compound & space group & case & functional & remark & result \\
\hline
Sn$_{3}$HfS$_{5}$Te$_{3}$ & #156 & - & HSE06+D3(BJ) & doubtful: it includes the strain energy of another functional's geometry & formation enthalpy -0.61 eV/atom \\
PbZrSr$_{2}$O$_{6}$ & #51 & - & DFT (PBEsol) & - & average volume per atom 14.2 Å³/atom \\
Al$_{6}$NiRh$_{3}$ & #38 & - & PET-OMat-S (machine-learned potential) & - & average volume per atom 13.8 Å³/atom \\
ordered Cd$_{0.2}$Zn$_{0.8}$Se & #119 & keeping the PbZn$_{4}$Se$_{5}$ lattice & DFT (PBEsol) & - & electron band mass 0.07 m0 \\